Calculated properties

Calculations on CoH2Br2 (space group C2/m) with r2SCAN+U+rVV10 yield a H quadrupolar coupling constant CQ (absolute value) of 0.225 MHz, a frequency of the uppermost H NQR line of 0.169 MHz, an EFG Vzz (Br) of -3.70 ×10²¹ V/m², a η of the EFG at Br of 0.02, a Br quadrupolar coupling constant CQ (absolute value) of 27.6 MHz and a frequency of the uppermost Br NQR line of 13.8 MHz.